Computed values

DFT (r2SCAN) predicts that Ge8 Ni7 Pt1 in P-1 has a total magnetic moment per atom of 0.0 Bohr magnetons per atom.

DFT (r2SCAN) gives Hf2O(PO4)2 in Cmce a total magnetic moment per atom of 0.0 Bohr magnetons per atom.

DFT (r2SCAN) predicts that Rh1 Si2 in Fm-3m has a total magnetic moment per atom of 0.0 Bohr magnetons per atom.

r2SCAN+rVV10 predicts that Bi2GeS4 in R-3m has a total magnetic moment per atom of 0.0 Bohr magnetons per atom.

hybrid DFT (HSE06) predicts that CaCuSF in P4/nmm has a total magnetic moment per atom of 0.0 Bohr magnetons per atom.

r2SCAN+rVV10 gives Bi2TeS2 in R3m a total magnetic moment per atom of 0.0 Bohr magnetons per atom.

optB86b-vdW gives dihafnium sulfide in P6_3/mmc a total magnetic moment per atom of 0.0 Bohr magnetons per atom.

DFT (r2SCAN) predicts that Be4 Hf1 Ni1 in P-6m2 has a total magnetic moment per atom of 0.0 Bohr magnetons per atom.

DFT (PBEsol) gives Be2 Hf1 in P6/mmm a total magnetic moment per atom of 0.0 Bohr magnetons per atom.

r2SCAN+rVV10 gives K1 Nd1 O8 S2 in P-1 (remark: 4f moments left out) a total magnetic moment per atom of 0.0 Bohr magnetons per atom.

DFT (r2SCAN) predicts that Co4 Fe1 Ga1 in P3m1 has a total magnetic moment per atom of 1.6 Bohr magnetons per atom.

hybrid DFT (HSE06) predicts that In1 N4 P1 Zn2 in Pmn2_1 has a total magnetic moment per atom of 0.0 Bohr magnetons per atom.